When a neutral C interstitial in Si6CGe5 (P3m1) (36-atom cell) is calculated with GFN1-xTB (tight binding), the DOS within ~0.4 eV of EF is 0.172 states/eV per atom.
We ran PBE on a neutral silicon vacancy defect (Vac(Si)) (site 3 of 8) in GeSi15 (Amm2, no. 38) (supercell of 32 atoms, under silicon-rich conditions) (remark: doubtful: it includes the strain energy of another functional's geometry) and found that its ΔEf is 3.10 eV.